{"compound": "Rb4NaZn3F12 (rubidium sodium zinc fluoride)", "space_group": "#229", "method": "DFT (r2SCAN)", "small-sphere absorption in water over the 400–700 nm range [μm²/μm³]": 4.4, "small-sphere absorption in water over the 700–1350 nm range [μm²/μm³]": 2.7}
{"compound": "Pd4PtAu intermetallic", "space_group": "#123", "method": "DFT (r2SCAN)", "small-sphere absorption in water over the 400–700 nm range [μm²/μm³]": 16, "small-sphere absorption in water over the 700–1350 nm range [μm²/μm³]": 3.0}
{"compound": "CeIrAlH2 (cerium iridium aluminum hydride)", "space_group": "#194", "method": "DFT (r2SCAN)", "small-sphere absorption in water over the 400–700 nm range [μm²/μm³]": 20, "small-sphere absorption in water over the 700–1350 nm range [μm²/μm³]": 8.7}
{"compound": "Pd2PtAg2 intermetallic", "space_group": "#166", "method": "DFT (r2SCAN)", "small-sphere absorption in water over the 400–700 nm range [μm²/μm³]": 19, "small-sphere absorption in water over the 700–1350 nm range [μm²/μm³]": 3.3}
{"compound": "HfZr2Ir2CuAl3", "space_group": "Amm2", "method": "DFT (r2SCAN)", "small-sphere absorption in water over the 400–700 nm range [μm²/μm³]": 13, "small-sphere absorption in water over the 700–1350 nm range [μm²/μm³]": 3.6}
{"compound": "LaRhGe2Si", "space_group": "#107", "method": "DFT (r2SCAN)", "small-sphere absorption in water over the 400–700 nm range [μm²/μm³]": 13, "small-sphere absorption in water over the 700–1350 nm range [μm²/μm³]": 4.6}
{"compound": "NbV2Co9 intermetallic", "space_group": "#123", "method": "DFT (r2SCAN)", "small-sphere absorption in water over the 400–700 nm range [μm²/μm³]": 6.9, "small-sphere absorption in water over the 700–1350 nm range [μm²/μm³]": 2.2}
{"compound": "VNi5Zn2 intermetallic", "space_group": "#139", "method": "DFT (r2SCAN)", "small-sphere absorption in water over the 400–700 nm range [μm²/μm³]": 11, "small-sphere absorption in water over the 700–1350 nm range [μm²/μm³]": 2.4}
{"compound": "Ni3PdN (nickel palladium nitride)", "space_group": "#221", "method": "DFT (r2SCAN)", "small-sphere absorption in water over the 400–700 nm range [μm²/μm³]": 22, "small-sphere absorption in water over the 700–1350 nm range [μm²/μm³]": 6.3}
{"compound": "V2IrN (vanadium iridium nitride)", "space_group": "#166", "method": "DFT (r2SCAN)", "small-sphere absorption in water over the 400–700 nm range [μm²/μm³]": 9.4, "small-sphere absorption in water over the 700–1350 nm range [μm²/μm³]": 3.0}
{"compound": "Sc2MoRu3 intermetallic", "space_group": "#65", "method": "DFT (r2SCAN)", "small-sphere absorption in water over the 400–700 nm range [μm²/μm³]": 9.1, "small-sphere absorption in water over the 700–1350 nm range [μm²/μm³]": 3.2}
{"compound": "Ba2InGa3 intermetallic", "space_group": "#69", "method": "DFT (r2SCAN)", "small-sphere absorption in water over the 400–700 nm range [μm²/μm³]": 15, "small-sphere absorption in water over the 700–1350 nm range [μm²/μm³]": 5.9}
{"compound": "Y2Pt3CuGe4 (yttrium platinum copper germanide)", "space_group": "#115", "method": "DFT (r2SCAN)", "small-sphere absorption in water over the 400–700 nm range [μm²/μm³]": 21, "small-sphere absorption in water over the 700–1350 nm range [μm²/μm³]": 6.7}
{"compound": "LaYPdZn intermetallic", "space_group": "#38", "method": "DFT (r2SCAN)", "small-sphere absorption in water over the 400–700 nm range [μm²/μm³]": 26, "small-sphere absorption in water over the 700–1350 nm range [μm²/μm³]": 5.8}
{"compound": "WMo intermetallic", "space_group": "#67", "method": "DFT (r2SCAN)", "small-sphere absorption in water over the 400–700 nm range [μm²/μm³]": 9.4, "small-sphere absorption in water over the 700–1350 nm range [μm²/μm³]": 5.1}
{"compound": "LaYRu2Si4 (lanthanum yttrium ruthenium silicide)", "space_group": "#6", "method": "DFT (r2SCAN)", "small-sphere absorption in water over the 400–700 nm range [μm²/μm³]": 13, "small-sphere absorption in water over the 700–1350 nm range [μm²/μm³]": 7.0}
{"compound": "Ni5ZnGa2", "space_group": "I4/mmm", "method": "DFT (r2SCAN)", "small-sphere absorption in water over the 400–700 nm range [μm²/μm³]": 23, "small-sphere absorption in water over the 700–1350 nm range [μm²/μm³]": 5.6}
{"compound": "Sc3AgC", "space_group": "Pm-3m", "method": "DFT (r2SCAN)", "small-sphere absorption in water over the 400–700 nm range [μm²/μm³]": 15, "small-sphere absorption in water over the 700–1350 nm range [μm²/μm³]": 7.3}
{"compound": "Y2Ni4AsP3", "space_group": "#115", "method": "DFT (r2SCAN)", "small-sphere absorption in water over the 400–700 nm range [μm²/μm³]": 16, "small-sphere absorption in water over the 700–1350 nm range [μm²/μm³]": 7.2}
{"compound": "La2Pd3AuGe4 (lanthanum palladium gold germanide)", "space_group": "#115", "method": "DFT (r2SCAN)", "small-sphere absorption in water over the 400–700 nm range [μm²/μm³]": 23, "small-sphere absorption in water over the 700–1350 nm range [μm²/μm³]": 7.0}
{"compound": "YbPdAl2", "space_group": "Cmcm", "method": "DFT (r2SCAN)", "small-sphere absorption in water over the 400–700 nm range [μm²/μm³]": 19, "small-sphere absorption in water over the 700–1350 nm range [μm²/μm³]": 5.6}
{"compound": "MoCo8 intermetallic", "space_group": "#139", "method": "DFT (r2SCAN)", "small-sphere absorption in water over the 400–700 nm range [μm²/μm³]": 9.8, "small-sphere absorption in water over the 700–1350 nm range [μm²/μm³]": 3.5}
{"compound": "Sr2Pt3GaSn4 intermetallic", "space_group": "#115", "method": "DFT (r2SCAN)", "small-sphere absorption in water over the 400–700 nm range [μm²/μm³]": 25, "small-sphere absorption in water over the 700–1350 nm range [μm²/μm³]": 5.4}
{"compound": "CrCoRu2 intermetallic", "space_group": "#123", "method": "DFT (r2SCAN)", "small-sphere absorption in water over the 400–700 nm range [μm²/μm³]": 7.5, "small-sphere absorption in water over the 700–1350 nm range [μm²/μm³]": 3.0}
{"compound": "CoRh4Ga5", "space_group": "P4/mmm", "method": "DFT (r2SCAN)", "small-sphere absorption in water over the 400–700 nm range [μm²/μm³]": 17, "small-sphere absorption in water over the 700–1350 nm range [μm²/μm³]": 6.5}
{"compound": "AgAuTe (silver gold telluride)", "space_group": "#12", "method": "r2SCAN+rVV10", "small-sphere absorption in water over the 400–700 nm range [μm²/μm³]": 8.9, "small-sphere absorption in water over the 700–1350 nm range [μm²/μm³]": 1.8}
{"compound": "Pd4Zn5Al intermetallic", "space_group": "#12", "method": "DFT (r2SCAN)", "small-sphere absorption in water over the 400–700 nm range [μm²/μm³]": 34, "small-sphere absorption in water over the 700–1350 nm range [μm²/μm³]": 1.4}
{"compound": "Ag2Zn4Al3 intermetallic", "space_group": "#156", "method": "DFT (r2SCAN)", "small-sphere absorption in water over the 400–700 nm range [μm²/μm³]": 4.5, "small-sphere absorption in water over the 700–1350 nm range [μm²/μm³]": 0.94}
{"compound": "CeTcIrSi2 (cerium technetium iridium silicide)", "space_group": "#119", "method": "DFT (r2SCAN)", "small-sphere absorption in water over the 400–700 nm range [μm²/μm³]": 15, "small-sphere absorption in water over the 700–1350 nm range [μm²/μm³]": 6.1}
{"compound": "LuTc2", "space_group": "P63/mmc", "method": "DFT (r2SCAN)", "small-sphere absorption in water over the 400–700 nm range [μm²/μm³]": 12, "small-sphere absorption in water over the 700–1350 nm range [μm²/μm³]": 3.0}
{"compound": "Ta2Nb3In intermetallic", "space_group": "#123", "method": "DFT (r2SCAN)", "small-sphere absorption in water over the 400–700 nm range [μm²/μm³]": 14, "small-sphere absorption in water over the 700–1350 nm range [μm²/μm³]": 4.1}
{"compound": "YRhAg2 intermetallic", "space_group": "#139", "method": "DFT (r2SCAN)", "small-sphere absorption in water over the 400–700 nm range [μm²/μm³]": 13, "small-sphere absorption in water over the 700–1350 nm range [μm²/μm³]": 6.7}